Q: What does r2SCAN give for LiZn₂F₅ [C2/c]?
A: The mass per unit volume is 4.40 g/cm3, the formation energy ΔEcp relative to the most competing phases is 28 meV per atom and the cohesive energy is 3.82 eV per atom.

Task: estimate the isotropic Eliashberg theory in r2SCAN result for Zr₅O₂N₅ [C2/m].
Answer: superconducting Tc within the isotropic approximation to Eliashberg theory 0.7 K

Task: estimate the HSE06 result for CaTiF₅ [C2/c] (remark: without scattering by spins).
Answer: κ_lat (a axis, 300 K, HSE06 BTE) 4.03 W m⁻¹ K⁻¹, lattice thermal conductivity κb at room temperature from HSE06 BTE calculations 2.36 W m⁻¹ K⁻¹, lattice thermal conductivity along the c axis at room temperature (BTE, HSE06) 2.91 W m⁻¹ K⁻¹, Tr(κL)/3 of the isotope-pure crystal at room temperature from the phonon Boltzmann equation with HSE06 3.17 W m⁻¹ K⁻¹ and highest principal lattice thermal conductivity at room temperature from the Peierls–Boltzmann equation with the HSE06 hybrid functional 4.22 W m⁻¹ K⁻¹

Task: estimate the strained cells' stresses (r2SCAN+rVV10) result for MgAl₂Te₄ [I4̄] (temperature: 300, carriers: electrons, doping: 19).
Answer: longitudinal modulus used as AMSET input 55 GPa

Task: estimate the a photodiode's simulation (drift-diffusion, with HSE06's gap and carriers and r2SCAN+rVV10's spectrum) result for InAsSe [Pm] (wavelength: 850, thickness: 600, diameter: 5, bias: 1.2, gap: HSE06, bands: hse06).
Answer: quantum efficiency at a wavelength of 850 nm 0.00 % and η × f_3dB 0.00 GHz

Task: estimate the r2SCAN+rVV10 result for CdIn2SnP4 [I-42m].
Answer: bulk modulus 69 GPa

Q: What does HSE06 give for Cu₂AlBS₄ [I4̄]?
A: The calculated band gap Eg is 3.0 eV.

Task: estimate the r2SCAN+rVV10 result for the (111) surface of SrNiAs2 [Cmcm] (no spin).
Answer: E_surf 0.9 J m⁻²

Task: estimate the optB86b-vdW result for Pd₃Se₄ [R3̄m].
Answer: formation enthalpy -0.3 eV per atom

Q: What does r2SCAN give for the (111) surface of Hf2CuSi4 [Cmcm]?
A: The WF is 4.3 eV.

Q: What does Boltzmann equation in r2SCAN give for SnGe₃O₈ [P3₂21]?
A: The relative coherence contribution to the lattice thermal conductivity at room temperature (BTE, r2SCAN) is 17.00 %, the max/min LTC anisotropy at room temperature (DFT-r2SCAN + BTE) is 2.21, the r2SCAN BTE phonon thermal conductivity κph in the direction of poorest heat conduction at room temperature is 1.88 W m⁻¹ K⁻¹, the r2SCAN average phonon linewidth-to-frequency ratio at room temperature is 2.0 % and the isotropic average of the lattice thermal conductivity at room temperature at the r2SCAN level is 2.64 W m⁻¹ K⁻¹.

Q: What does HSE06 give for ReTe2 [P-1]?
A: The calculated min. direct gap is 1.27 eV.

Task: estimate the r2SCAN result for cubic double perovskite Sr₂FeMoO₆.
Answer: bulk modulus 171 GPa

Q: What does HSE06 give for SrLa₄ON₄ [I4/m]?
A: The calculated band gap Eg is 1.4 eV.

Task: estimate the r2SCAN+rVV10 result for Sc₃AsTe₂ [C2/m].
Answer: total magnetic moment per atom 0.0 Bohr magnetons per atom

Task: estimate the r2SCAN result for Zr₂GeAs₃ [P4̄m2].
Answer: mass per unit volume 6.97 g/cm3, formation energy ΔEcp relative to the most competing phases 29 meV per atom, cohesive energy 4.87 eV per atom and DOS at EF 0.30 per eV per atom

Task: estimate the r2SCAN result for Sr₄MnAs₄ [P4₂/nmc].
Answer: formation enthalpy -1.2 eV per atom

Q: What does r2SCAN give for SrRu₂ [Fd3̄m]?
A: The root-mean-square Fermi speed ⟨v_F²⟩^(1/2) is 5.53 10⁵ m/s, the Drude plasma frequency for E ∥ a is 5.64 eV, the plasma frequency along the b axis is 5.64 eV and the plasma frequency ωp along c is 5.64 eV.

Q: What does r2SCAN+rVV10 give for a (110)-oriented Hg₄Se₃S surface [Pmn2₁]?
A: The E_surf is 0.2 J m⁻².

Q: What does r2SCAN+rVV10 give for Bi₃SbTe₆ [R3m]?
A: The total magnetic moment per atom is 0.0 Bohr magnetons per atom.

Task: estimate the ensemble Monte Carlo (on r2SCAN's valleys corrected by HSE06) result for Cu₂SiSe₃ [Cc] (remark: with imaginary phonons left out).
Answer: transient electron drift velocity averaged over the initial 50 nm at 20 kV/cm 1.64 10⁷ cm/s and drift velocity of electrons in an electric field of 20 kV/cm 1.212 10⁷ cm/s

Task: estimate the perturbation theory (r2SCAN) result for SrAlSiN₃ [Cc] (temperature: 600, bands: hse06, carriers: holes, doping: 19).
Answer: ε∞ used in AMSET 4.6

Task: estimate the r2SCAN+rVV10 result for Hg2ZnTe3 [Cc].
Answer: formation enthalpy -0.3 eV per atom

Q: What does PBEsol, with HSE06's band energies give for Cd3Se2S [Cc]?
A: The ambipolar mobility is 94 cm2/V·s.